Simulation summary

| formula | space group | method | remark | mean electron mass [m_e] |
|---|---|---|---|---|
| F6 In1 Sb1 | R-3 | hybrid DFT (HSE06) | doubtful: two programs disagree under PBEsol | 0.77 |